First-principles data

AgLuSe2 (P212121)
functional: r²SCAN
mean electron mass: 0.80 electron masses